Simulation summary

| crystal | symmetry | functional | paramagnetic Curie–Weiss temperature [K] |
|---|---|---|---|
| ordered RuBr₁.₅Cl₁.₅ | Pm, No. 6 | DFT (r2SCAN) | 26 |
| HfCrAs | P-62m, No. 189 | DFT (r2SCAN) | 298 |